DFT results

compound, case, functional, remark, out-of-plane IR intensity per cell [km/mol]
amorphous SiO2 with 4.1 OH per nm², "band of the twist of CH2 bonded to C and Si (mixed with the rock of CH3 bonded to C; the lower in wavenumber of 2 such; one mode per cell) at the reacting site after the step O-H* + O-Si(nPr)Cl2* → (O)2Si(nPr)Cl* + HCl (earlier: Si(nPr)Cl3 binds at O-H and loses Cl as HCl), 1.5 nm² cell", r²SCAN+rVV10, "not checked against measurements; one small patch, and a learned potential made the glass; the product may have lower forms", 0.4